According to r2SCAN, monoclinic Ni$_2$SnPb$_7$ [#5] has an average distance from Sn to its 8 nearest neighbors of 3.072 Å and an average distance from Pb to its 8 nearest neighbors of 3.138 Å. According to r2SCAN, orthorhombic Rh$_6$Cu$_3$Sn$_2$Si [#71] has an average distance from Sn to its 8 nearest neighbors of 2.679 Å. At the r2SCAN level, Sr2Ag4Ga2SnSi [C2] shows an average distance from Sn to its 8 nearest neighbors of 2.997 Å and an average distance from Si to its 8 nearest neighbors of 2.873 Å.